Computed values

formula & space group & case & method & remark & result \\
\hline
HgCuAgSiSe$_{4}$ & Pc & neutral Se monovacancy & r2SCAN+rVV10 & - & change of the net moment by a vacancy 0.00 μB \\
AlSc$_{3}$O$_{6}$ & R$\bar{3}$ & - & HSE & - & calculated band gap 6.31 eV \\
Nb$_{4}$Ti$_{3}$Ba$_{8}$O$_{24}$ & P3m1 & - & r2SCAN+rVV10 & - & density 6.11 g/cm³; energy above competing phases 23 meV/atom; cohesive energy 6.62 eV/atom \\
Al$_{16}$Pd$_{7}$Hf$_{6}$ & Fm$\bar{3}$m & - & r²SCAN & - & shear modulus 89 GPa; Young's modulus 222 GPa \\
AlNaTe$_{2}$ & I4/mcm & - & r²SCAN & - & electronic permittivity by r2SCAN 6.62 \\
ZrFe6Ge6 & P6/mmm & - & r²SCAN & - & density 7.92 g/cm³; energy above competing phases -15 meV/atom; cohesive energy 4.59 eV/atom; states at Fermi level 0.19 per eV per atom \\
GdCuO3 & Pnma & - & HSE & the magnetic order is undecided & largest atomic moment 6.89 μB; magnetisation 0.00 T; lead of parallel spins over the best other order -0.7 meV per magnetic atom \\
LuPrO$_{3}$ perovskite & - & - & r²SCAN & without LO-TO splitting & highest zone-center phonon 629 cm⁻¹ \\